{"formula": "lanthanum and molybdenum co-doped tetragonal-phase ZrO2 (P42/nmc), at 12.5% and 6.25% of cation sites, respectively", "case": "cell and ions relaxed to zero stress, single Zr26La4Mo2O64 SQS cell", "xc": "r²SCAN", "remark": "not checked against measurements; the tetragonal cell is distorted, and is tetragonal only on average", "shortest edge length of the pseudo-cubic unit cell [Å]": 5.174, "intermediate axis length of the pseudocubic unit cell [Å]": 5.177, "largest pseudocubic lattice parameter [Å]": 5.351}
{"formula": "non-polar orthorhombic (Pbcn) ZrO2 with Se on 3.12% of the anion sites", "case": "stress-free, Zr32O62Se2 cell", "xc": "PBEsol", "remark": "not checked against measurements", "shortest edge length of the pseudo-cubic unit cell [Å]": 5.055, "intermediate axis length of the pseudocubic unit cell [Å]": 5.216, "largest pseudocubic lattice parameter [Å]": 5.654}
{"formula": "Gd-doped antipolar orthorhombic Pbca Hf0.75Zr0.25O2 with 6.25% Gd on the cation sites and 1.56% charge-compensating O vacancies on the O sites", "case": "cell and ions relaxed to zero stress, single Hf23Zr7Gd2O63 SQS cell", "xc": "r2SCAN+rVV10", "remark": "not checked against measurements", "shortest edge length of the pseudo-cubic unit cell [Å]": 5.036, "intermediate axis length of the pseudocubic unit cell [Å]": 5.082, "largest pseudocubic lattice parameter [Å]": 5.249}
{"formula": "silicon and tin co-doped tetragonal-phase ZrO2 (P42/nmc), at 3.12% and 3.12% of cation sites, respectively", "case": "cell and ions relaxed to zero stress, single Zr30SiSnO64 SQS cell", "xc": "HSE06", "remark": "not checked against measurements", "shortest edge length of the pseudo-cubic unit cell [Å]": 5.067, "intermediate axis length of the pseudocubic unit cell [Å]": 5.070, "largest pseudocubic lattice parameter [Å]": 5.221}
{"formula": "scandium and phosphorus co-doped tetragonal-phase HfO2 (P42/nmc), at 6.25% and 6.25% of cation sites, respectively", "case": "cell and ions relaxed to zero stress, single Hf28Sc2P2O64 SQS cell", "xc": "HSE06", "remark": "not checked against measurements; the tetragonal cell is distorted, and is tetragonal only on average", "shortest edge length of the pseudo-cubic unit cell [Å]": 5.058, "intermediate axis length of the pseudocubic unit cell [Å]": 5.083, "largest pseudocubic lattice parameter [Å]": 5.178}
{"formula": "polar orthorhombic (Pca21) Hf0.5Zr0.5O2 with Be on 3.12% of the cation sites and compensating vacancies on 1.56% of the O sites", "case": "clamped to the polar phase's (001) plane at 0% biaxial strain, in its own lowest orientation, one quasi-random Zr16Hf15BeO63 cell", "xc": "PBEsol", "remark": "not checked against measurements", "shortest edge length of the pseudo-cubic unit cell [Å]": 5.033, "intermediate axis length of the pseudocubic unit cell [Å]": 5.073, "largest pseudocubic lattice parameter [Å]": 5.237}
{"formula": "orthorhombic antipolar ZrO2 (space group No. 61, Pbca) containing uncompensated oxygen vacancies on 3.12% of the O sublattice", "case": "clamping: polar-phase (111) plane at 0% biaxial strain, orientation: lowest in energy for this phase, cell: Zr32O62", "xc": "r²SCAN", "remark": "not checked against measurements", "shortest edge length of the pseudo-cubic unit cell [Å]": 5.057, "intermediate axis length of the pseudocubic unit cell [Å]": 5.081, "largest pseudocubic lattice parameter [Å]": 5.275}
{"formula": "cerium-doped ZrO2 in the polar Pca2_1 phase, Ce on 6.25% of cation sites", "case": "polar-phase (001) in-plane lattice, ε∥ = +2%, this phase in its lowest-energy epitaxial orientation, single quasirandom Zr30Ce2O64 supercell", "xc": "LDA", "remark": "not checked against measurements", "shortest edge length of the pseudo-cubic unit cell [Å]": 4.973, "intermediate axis length of the pseudocubic unit cell [Å]": 5.144, "largest pseudocubic lattice parameter [Å]": 5.334}
{"formula": "P21/c HfO2 with 3.12% of the cations replaced by Ba and 6.25% by Ta", "case": "cell and ions relaxed to zero stress, single Hf29Ta2BaO64 SQS cell", "xc": "PBEsol", "remark": "not checked against measurements", "shortest edge length of the pseudo-cubic unit cell [Å]": 5.114, "intermediate axis length of the pseudocubic unit cell [Å]": 5.194, "largest pseudocubic lattice parameter [Å]": 5.273}
{"formula": "Ho-doped monoclinic ZrO2 (P21/c) with Ho on 18.8% of cation sites and charge-compensating vacancies on 4.69% of O sites", "case": "cell and ions relaxed to zero stress, single Zr26Ho6O61 SQS cell", "xc": "r²SCAN", "remark": "not checked against measurements", "shortest edge length of the pseudo-cubic unit cell [Å]": 5.220, "intermediate axis length of the pseudocubic unit cell [Å]": 5.245, "largest pseudocubic lattice parameter [Å]": 5.364}
{"formula": "La-doped m-HfO2 (P21/c, 6.25% cation substitution, charge-compensating vacancies at 1.56% of O sites, dopants sequentially filling neighboring cation planes normal to the polar-phase b axis)", "case": "σ = 0, Hf30La2O63 supercell", "xc": "HSE06", "remark": "not checked against measurements", "shortest edge length of the pseudo-cubic unit cell [Å]": 5.158, "intermediate axis length of the pseudocubic unit cell [Å]": 5.210, "largest pseudocubic lattice parameter [Å]": 5.322}
{"formula": "Al/W co-doped orthorhombic Pbcn HfO2 with 6.25% Al and 3.12% W on the cation sites", "case": "cell and ions relaxed to zero stress, single Hf29Al2WO64 SQS cell", "xc": "PBEsol", "remark": "not checked against measurements", "shortest edge length of the pseudo-cubic unit cell [Å]": 4.872, "intermediate axis length of the pseudocubic unit cell [Å]": 5.163, "largest pseudocubic lattice parameter [Å]": 5.674}